Computed values

Calculations on trigonal AsBiCaO6 (space group P312, no. 149) with LDA yield an E_f of -1.85 eV per atom.
Calculations on monoclinic BaBi2O4 (space group C2/m, no. 12) (pressurized to 1.5 GPa) with r²SCAN+D3(BJ) yield a cell parameter a of 19.37 Å, a lattice parameter b of 4.405 Å, a c-axis length of 5.949 Å, a mass density of 8.105 g/cm³, an average nearest-neighbor distance ⟨dNN⟩ of 2.147 Å and a shortest Bi–X distance (X in the first shell) of 2.018 Å.
With rSCAN, we obtain for LiTcF6 (space group Fm-3m) a calculated band gap of 0.00 eV.
Calculations on TiSiO4 (space group P2/c) with WC yield a CBM effective mass of 1.52 m0.
With LDA, we obtain for tetragonal ordered Sn0.75Ge0.25O2 (space group P-4m2, no. 115) (pressurized to 2.5 GPa) a one-third of the trace of the high-frequency dielectric tensor of 3.951, a directionally averaged long-wavelength refractive index of 1.988 and a refractive index difference ne − no of 0.013.
Calculations on trigonal Mg3Mn3Se4Te2 (space group P3m1, no. 156) with MACE-MPA-0 (machine-learned potential) (remark: not the ground state) yield a mean atomic volume of 28.8 Å3/atom.
Calculations on orthorhombic Cd2MgSe5Zn2 (space group Imm2, no. 44) (using the MgCd2Zn2S5 cell parameters) with HISS yield a calculated band gap of 3.01 eV.
Calculations on orthorhombic BrDyS (space group Pmmn, no. 59) with r²SCAN-L yield a magnetic moment of 1.67 μB/atom.
With PBEsol, we obtain for monoclinic ordered CdAs0.75P1.25 (space group P2, no. 3) a mean atomic volume of 22.8 Å3/atom.
With r2SCAN, we obtain for tetragonal AsBrMgSr (space group P4/nmm, no. 129) (using the BaMgAsBr cell parameters) a one-third of the trace of the high-frequency dielectric tensor of 6.270 and a directionally averaged long-wavelength refractive index of 2.504.
With WC, we obtain for cubic Ba4O12PbZr3 (space group Im-3m, no. 229) a calculated Eg^dir of 2.468 eV.
Calculations on tetragonal SiTiV (space group P4/nmm, no. 129) with WC yield an E_f of -0.43 eV per atom.
Calculations on orthorhombic CGaTi3 (space group Cmcm, no. 63) (ε_[001] = -1.6%, uniaxial) with r2SCAN yield a distance from Ti to its farthest first-shell neighbor of 2.115 Å and an average transverse strain of 0.381 %.
With TM, we obtain for CdGeAsSb (space group Cc) a calculated band gap of 0.00 eV.
With MACE-MPA-0 (machine-learned potential), we obtain for tetragonal NNi2Si2Sr (space group I4/mmm, no. 139) (ε_[100] = +3%, uniaxial) (remark: without LO-TO splitting) an ω_max(Γ) of 715 cm⁻¹.
With PBEsol, we obtain for tetragonal Al3CuTi (space group I4mm, no. 107) an elastic stiffness coefficient c44 of 68.94 GPa, a ν_VRH of 0.328, a longitudinal wave speed cL in a polycrystal of 6.293 km s⁻¹, a polycrystalline shear wave velocity of 3.186 km s⁻¹ and an elastic Debye temperature θD of 433.9 K.
With r2SCAN, we obtain for hexagonal N3Ta2Ti (space group P-62c, no. 190) a mean atomic volume of 11.0 Å3/atom.
With r2SCAN, we obtain for La2Cu2I (space group P-6m2) an electronic DOS in a window of about ±0.2 eV centered on the Fermi energy of 0.680 states/eV per atom, a free-carrier plasma energy averaged over all directions of 2.627 eV, a free-carrier plasma energy in the ab plane of 3.175 eV, a bulk resistivity × MFP, directional mean of 25.78 10⁻¹⁶ Ω m² and a ρλ figure of merit for basal-plane transport of 17.76 10⁻¹⁶ Ω m².
With r2SCAN, we obtain for orthorhombic Cu2S3Si (space group Imm2, no. 44) a cell parameter a of 3.634 Å, a lattice parameter b of 10.92 Å, a c-axis length of 5.274 Å, a mass density of 3.990 g/cm³ and an average nearest-neighbor distance ⟨dNN⟩ of 2.182 Å. Experimentally, Cu2S3Si (wurtzite, P63mc) has a density of 3.81 g/cm³ (300 K, high-temperature allotrope).
With OFR2, we obtain for trigonal Al8Sr3Y (space group P3m1, no. 156) (using the Ca3YAl8 cell parameters) an electronic DOS in a window of about ±0.4 eV centered on the Fermi energy of 0.523 states/eV per atom.
With PBEsol, we obtain for orthorhombic ordered In0.75Al0.25Sb (space group Amm2, no. 38) an E_f of -0.08 eV per atom.
Calculations on rhombohedral AuO2Y (space group R-3m, no. 166) with WC yield a mean atomic volume of 16.2 Å3/atom.
Calculations on trigonal K3MoNaO8W (space group P3m1, no. 156) (ε_[11-20] = +1%, uniaxial) with PBEsol (remark: doubtful: the cells may differ in a second way, such as a distortion that only some of them made, so their differences needn't come from the stated change) yield an elastic strain energy of -0.066 meV atom⁻¹ and a σ_uniaxial (tensile > 0) of 0.082 GPa.
With r2SCAN, we obtain for D019 Co3W (space group P6_3/mmc, no. 194) a magnetic moment of 0.43 μB/atom.